First-principles data

With RPBE, we obtain for Ni at the Σ5 (310)[001] symmetric tilt grain boundary in fcc Rh (1.09 solute atoms per nm²) (remark: the same calculation in r2SCAN missed its lab check) a segregation energy at the most stable site, relative to the most stable site in bulk Rh (negative = bound) of -0.17 eV.